Calculated properties

| crystal | space group | theory | remark | maximum zone-center phonon frequency (no LO-TO splitting) [cm⁻¹] |
|---|---|---|---|---|
| HfZrS3Se | Pm | PBE+D3(BJ) | without LO-TO splitting | 317 |
| Li3PS2Se2 | Fmm2 | PET-OMAD-S (machine-learned potential) | without LO-TO splitting | 514 |
| Nb2AsP | Imm2 | PET-OMAD-S (machine-learned potential) | without LO-TO splitting | 361 |
| Ca2ZnSn | Amm2 | PET-OMAD-S (machine-learned potential) | without LO-TO splitting | 198 |
| Nb2Mo3 | C2/m | DFT (PBE) | without LO-TO splitting | 243 |
| InAuPdSn | P3m1 | DFT (PBEsol) | without LO-TO splitting | 194 |
| W3Ge2Si4 | C2/m | DFT (PBE) | without LO-TO splitting | 416 |
| Ag2InSn | P21/m | PET-OMat-S (machine-learned potential) | doubtful: it relaxed to a cell whose proportions differ from the given one's by over 8%; without LO-TO splitting | 127 |
| CuFeOSe | P3m1 | DFT (PBE) | not the ground state; without LO-TO splitting | 393 |
| TiMoC | P3m1 | DFT (PBE) | without LO-TO splitting | 647 |
| RuCoSi2 | P2_1 | PET-OMat-S (machine-learned potential) | without LO-TO splitting | 443 |
| Al4GeO8 | C2/m | MACE-MPA-0+D3(BJ) (machine-learned potential) | without LO-TO splitting | 854 |